Q: What does LDA give for a substitutional sulfur impurity at the selenium site (S(Se)) in tetragonal CdInAlSe₄ in I4̄ (substitution level 1/20)?
A: The calculated widest gap in the density of states around E_F is 1.328 eV and the calculated energy separation between the highest filled and lowest empty states is 1.328 eV.

Q: What does r2SCAN-L give for Nb4Mn4Ni4AlGa3 in P-43m (remark: doubtful: it includes the strain energy of another functional's geometry)?
A: The mixing energy relative to NbMnNiAl and NbMnNiGa in the F4̄3m structure is -0.181 meV atom⁻¹.

Q: What does PBEsol give for Cu4AlGa3Se2Te6 in P1?
A: The heat of formation is -0.27 eV/atom.

Q: What does HSE06 give for a neutral germanium vacancy (V(Ge)) in trigonal Ba₂Au₆Ge₃ in P31m (33-atom cell, μ_i = μ_i(pure element)) (remark: doubtful: it includes the strain energy of another functional's geometry)?
A: The formation energy E_f is 0.38 eV.

Q: What does r²SCAN give for Sb substituting for Si (site 1 of 2) in CaLaAg4Si4 in P4/mmm (1 in 16)?
A: The unit-cell edge length a is 4.300 Å, the lattice constant c is 10.68 Å, the doped-site bond distance d_avg, averaged over the 5 nearest neighbours is 2.784 Å and the change in cell volume per atom is 1.751 %.

Q: What does r²SCAN give for monoclinic Sc₄CNSe₂ in P2/m?
A: The unit-cell edge length a is 6.014 Å, the b is 3.477 Å, the lattice constant c is 6.409 Å, the theoretical density is 4.746 g/cm³, the mean nearest-neighbour distance is 2.427 Å and the mean nearest-neighbour (NN) distance of selenium for a coordination number of 6 is 2.727 Å.

Q: What does r2SCAN+rVV10 give for Ga substituting for Sn (next to 3 S and 3 Te) in Pb4Sn2S3Te3 in P3m1 (1 in 6) (remark: doubtful: the moment doesn't fit the electron count, so bands are partly filled on this k-mesh)?
A: The total spin moment per cell is 0.555 μB and the largest atomic spin magnetic moment is 0.057 μB.

Q: What does rSCAN give for the monoclinic Mg₂Cd₂HgS₅(010) surface in Cm (d_slab = 6.1 Å) (remark: doubtful: it includes the strain energy of another functional's geometry)?
A: The γ_surf is 0.52 J/m2.

Task: estimate the PBEsol result for tetragonal MgCr₅S₈ in I4̄m2.
Answer: density of states N(E) averaged over approximately E_F ± 0.4 eV 0.330 states/eV per atom, spin polarisation near the Fermi level 90.19 % and largest atomic spin magnetic moment 3.251 μB

Q: What does r2SCAN+D3(BJ)-ATM give for the monoclinic Mg₂ZnN₂(100) surface in C2/m (d_slab = 9.3 Å)?
A: The calculated electronic band gap is 1.34 eV.

Q: What does LDA give for a (110) thin film of CrIr₄ (thickness ≈ 8 Å, indexed as {210} in the underlying cubic cell, Au substituted for the outermost Ir) (remark: doubtful)?
A: The vacuum work function is 5.34 eV.

Task: estimate the r2SCAN+D3(BJ) result for a substitutional tungsten impurity at the tin site (W(Sn)) in cubic Nb₃Sn (substitution level 1/8).
Answer: substitution energy 0.44 eV

Task: estimate the HSE06 result for the tetragonal BaCuBi(110) surface in I4₁md (d_slab = 8.3 Å).
Answer: EA 2.99 eV

Q: What does HSE06 give for a substitutional titanium impurity at the yttrium site (Ti(Y)) (site 1 of 3) in triclinic Y₆NiI₁₀ in P1̄ (substitution level 1/12)?
A: The calculated widest gap in the density of states around E_F is 0.982 eV, the calculated energy separation between the highest filled and lowest empty states is 0.982 eV, the total spin moment per cell is 1 μB and the largest atomic spin magnetic moment is 1.204 μB.

Task: estimate the r²SCAN result for the φ-AgIn₂(100) surface in I4/mcm (d_slab = 10.2 Å).
Answer: mean nearest-neighbour distance 2.849 Å, distance between the top and bottom atomic planes of the slab 8.417 Å and shortest interatomic distance d_min 2.829 Å

Q: What does PBEsol give for the cubic HfTiMoCo(110) surface in F4̄3m (d_slab = 6.6 Å)?
A: The density of states N(E) averaged over approximately E_F ± 0.2 eV is 1.313 states/eV per atom.

Q: What does M06-HF give for trigonal SrSn₂Te₃ in P3̄m1?
A: The calculated widest gap in the density of states around E_F is 4.919 eV and the calculated energy separation between the highest filled and lowest empty states is 4.919 eV.

Q: What does r²SCAN give for a substitutional iron impurity at the vanadium site (Fe(V)) in tetragonal MgV₂O₄ in I4₁/amd (substitution level 1/8)?
A: The unit-cell edge length a is 5.903 Å, the lattice constant c is 8.500 Å, the doped-site bond distance d_avg, averaged over the 6 nearest neighbours is 2.046 Å and the change in cell volume per atom is 0.650 %.

Task: estimate the r²SCAN result for monoclinic La₂Au₂Cu₃Pt in Cm.
Answer: heat of formation -0.58 eV/atom

Task: estimate the r²SCAN result for rhombohedral Ag₃Ga₂ in R3̄.
Answer: heat of formation 0.07 eV/atom

Q: What does r²SCAN give for a substitutional platinum impurity at the nickel site (Pt(Ni)) (next to 3 Sb) in hexagonal La₂Ni₂SbP in P6̄m2 (substitution level 1/8)?
A: The unit-cell edge length a is 4.246 Å, the lattice constant c is 8.399 Å, the doped-site bond distance d_avg, averaged over the 3 nearest neighbours is 2.574 Å and the change in cell volume per atom is 1.344 %.

Q: What does r²SCAN give for cubic Sr₂FeRuO₆ in Fm3̄m?
A: The magnetization M is 0.80 Bohr magnetons per atom.

Task: estimate the PBEsol result for NiAs-type SnCu in P63/mmc.
Answer: density of states N(E) averaged over approximately E_F ± 0.4 eV 0.313 states/eV per atom

Q: What does PBEsol give for orthorhombic BaLaNiO₄ in Cmcm?
A: The V/N is 13.4 Å3/atom.